First-principles data

Pnma GdGaO3(100) on Fd-3m La2Hf2O7(110) by r2SCAN+rVV10 -> work of separation 1.22 J m-2, minimum interfacial distance 2.07 Å, interface dipole potential 0.416 eV
rhombohedral Ba₃W₂O₉(011̄2) on a cubic lead sulfide (110) substrate by r2SCAN+rVV10 -> work of separation 0.593 J m-2, minimum interfacial distance 2.52 Å, interface dipole potential -0.397 eV
hexagonal SrAgP(101̄4) on a cuprite cuprous oxide (110) substrate by r2SCAN+rVV10 -> work of separation 1.99 J m-2, minimum interfacial distance 2.15 Å, interface dipole potential -1.54 eV
rhombohedral praseodymium aluminate (112̄0) on cubic strontium titanate (110), coincidence cell 2 by r2SCAN+rVV10 with HSE06 band edges (remark: 4f levels left out) -> valence band discontinuity ΔEv (positive if higher in PrAlO₃) -0.198 eV, conduction band discontinuity ΔEc (positive if higher in PrAlO₃) 1.91 eV
zinc-blende zinc telluride (111)A on rhombohedral antimony telluride (0001), coincidence cell 2 by r2SCAN+rVV10 with HSE06 band edges -> valence band discontinuity ΔEv (positive if higher in ZnTe) 0.270 eV, conduction band discontinuity ΔEc (positive if higher in ZnTe) 2.09 eV
fcc copper(111)/orthorhombic thorium diselenide (001) by r2SCAN+rVV10 with HSE06 band edges (remark: this method failed a lab check: a barrier's change between two metals on one substrate) -> Schottky barrier height for electrons 0.100 eV, Schottky barrier height for holes 0.950 eV
1L-HfSe₂/osmium(101̄0) by r2SCAN+rVV10 with HSE06 band edges (remark: this method failed a lab check: a barrier's change between two contacts, against spectra) -> Schottky barrier height for electrons 0.340 eV, Schottky barrier height for holes 0.796 eV
Fm-3m NbN(100) on Pnma PbCl2(100) by r2SCAN+rVV10 -> minimum interfacial distance 2.48 Å, interface dipole potential -2.39 eV
cubic TiW(100) [bcc (100)]/orthorhombic platinum dioxide (110) by r2SCAN+rVV10 with HSE06 band edges (remark: this method failed a lab check: a barrier's change between two metals on one substrate) -> Schottky barrier height for electrons 1.12 eV, Schottky barrier height for holes 0.992 eV
Rh₂Si–SiGe(001) interface by r2SCAN with HSE06 band edges -> Schottky barrier height for electrons 0.784 eV, Schottky barrier height for holes 0.250 eV
lanthanum oxybromide/MoSTe bilayer by r2SCAN+rVV10 with HSE06 band edges (remark: this method failed a lab check: barrier for holes) -> valence band discontinuity ΔEv (positive if higher in MoSTe) 3.20 eV
magnesium iodide/germanium monosulfide bilayer by r2SCAN+rVV10 with HSE06 band edges -> conduction band discontinuity ΔEc (positive if higher in MgI₂) 0.558 eV
cubic ruthenium aluminide (100) on a monoclinic zinc metasilicate (110) substrate, coincidence cell 2 by r2SCAN+rVV10 -> minimum interfacial distance 1.99 Å, interface dipole potential -1.54 eV
tetragonal scandium phosphate (100) on titanium dioxide (110) [P4₂/mnm] by r2SCAN+rVV10 with HSE06 band edges -> valence band discontinuity ΔEv (positive if higher in ScPO₄) -1.47 eV, conduction band discontinuity ΔEc (positive if higher in ScPO₄) 1.86 eV
A15 Nb₃Au(111) on a zircon-type yttrium orthovanadate (100) substrate by r2SCAN+rVV10 (remark: this method failed a lab check: work of separation) -> work of separation 2.11 J m-2
cubic zinc sulfide (110) on cubic bismuth stannate (110) by r2SCAN+rVV10 with HSE06 band edges -> valence band discontinuity ΔEv (positive if higher in ZnS) 1.05 eV, conduction band discontinuity ΔEc (positive if higher in ZnS) 0.944 eV